Calculated properties

At the MACE-MPA-0 (machine-learned potential) level, ordered MgS$_{0.8}$Te$_{0.2}$ (No. 82) shows an E$_{f}$ of -1.29 eV atom⁻¹.
According to mBEEF, MnFeRhGe (No. 216) has an E$_{f}$ of -0.35 eV atom⁻¹.
At the HSE06 level, hafnium digermanide (No. 191) (remark: doubtful: it includes the strain energy of another functional's geometry) shows an E$_{f}$ of 0.10 eV atom⁻¹.
At the AM05 level, PbAl$_{2}$SnO$_{6}$ (No. 123) shows an E$_{f}$ of -1.99 eV atom⁻¹.
According to PET-MAD-S 1.6 (machine-learned potential), ZrTaNbReS8 (Cm) (remark: doubtful: it includes the strain energy of another functional's geometry) has an E$_{f}$ of -1.15 eV atom⁻¹.
At the r2SCAN level, ReRh$_{5}$Ni$_{2}$ (No. 139) shows an E$_{f}$ of -0.02 eV atom⁻¹.
At the r2SCAN level, LaYSc$_{2}$O$_{6}$ (No. 123) shows an E$_{f}$ of -3.54 eV atom⁻¹.
At the MACE-MPA-0 (machine-learned potential) level, ordered Mg$_{0.5}$Cd$_{0.5}$S$_{0.75}$Se$_{0.25}$ (No. 35) shows an E$_{f}$ of -1.00 eV atom⁻¹.